First-principles data

Hf4Mn2Ir4NiPtAl4 [#121] was studied in DFT-LDA, where its calculated band gap equals 0.00 eV.
Within HSE06 hybrid DFT, a MgNiSi(010) slab [#62] (9.9-Å-thick slab) is found to have a calculated band gap of 0.00 eV.
As measured, bulk AgInSe2 (chalcopyrite, I-42d) has a band gap of 1.2 eV (direct). Within HISS, an AgInSe2(100) slab [#33] (14.6-Å-thick slab) is found to have a calculated band gap of 1.81 eV.
Within HISS, La3Ni7Cu2 [C2/m] is found to have a calculated band gap of 0.00 eV.
Within HSE06 hybrid DFT, an ordered NbW0.5Mo0.5(110) slab [#123] (9.0-Å-thick slab) is found to have a calculated band gap of 0.00 eV.
Within r2SCAN meta-GGA, a (110)-oriented film of Pd2Au8Ag (roughly 8 angstroms thick, using the ordered phase's crystallographic axes, outermost gold atoms replaced by copper) is found to have a calculated band gap of 0.00 eV.
Within HSE12, RhAsP [P21] is found to have a calculated band gap of 1.03 eV.
Ba2VO4 [I4/mmm] was studied in PBEsol+DMFT, where its calculated band gap equals 0.00 eV.